With r2SCAN, we obtain for Pb3Y2O2 (I4/mmm) a cell volume per atom of 22 Å3/atom.
With r2SCAN, we obtain for Ir4TbSr (R-3m) a formation energy from the elements of -0.6 eV atom⁻¹.
With r²SCAN+rVV10, we obtain for TcHgTl6P8O16F16 (C2/m) a formation energy from the elements of -2.2 eV atom⁻¹.
When Pd3As (Fe3P type, I-4) is measured, the density is 10.88 g/cm³. With HSE06, we obtain for Pd3As (P4_2/n) a ρ of 10.76 g/cm3 and an energy relative to the most stable decomposition products of 15 meV/atom.
Calculations on Ba5SiB2N6(001) (Imm2) with r²SCAN+rVV10 (remark: may be polar) yield a surface energy γ of 0.8 J/m².
With r²SCAN+rVV10, we obtain for Ge15As8Te4 (Pm-3n) a formation energy from the elements of 0.0 eV atom⁻¹.
With r²SCAN+rVV10, we obtain for MgCuAgSiTe4 (I-4) a modulus of elasticity of 47 GPa.
With r2SCAN, we obtain for Fe2P-type Pt2Ge(11-21) a surface energy γ of 1.2 J/m².
Calculations on Lu2Se3 (R-3m) with r²SCAN+D4 yield a K0 of 30 GPa.
With r2SCAN, we obtain for the (24-1) surface of BaGd7Sc7HfO16 (Cm) (remark: may be polar) a surface energy γ of 0.8 J/m².
Calculations on GdSI (Pmmn) with r²SCAN+rVV10 yield a formation energy from the elements of -2.0 eV atom⁻¹.
With r2SCAN, we obtain for Al13Pd7 (Pm) a cell volume per atom of 16 Å3/atom.